Within DFT (PBEsol), neutral V$_{\mathrm{S}}$ (next to 3 In) in a sheet of InGaS$_{2}$ (36-atom supercell) (remark: doubtful) is found to have an ionisation energy of 5.89 eV.